Computed values

[HSE06] CdZn3S3Te in R3m: lattice parameter a = 8.112 angstrom, cell parameter along the c axis = 9.854 angstrom
[HSE06] InGaAl2O6 in R-3: computed maximum bandgap in the neighbourhood of the Fermi energy = 5.004 eV, computed occupied-unoccupied gap = 5.004 eV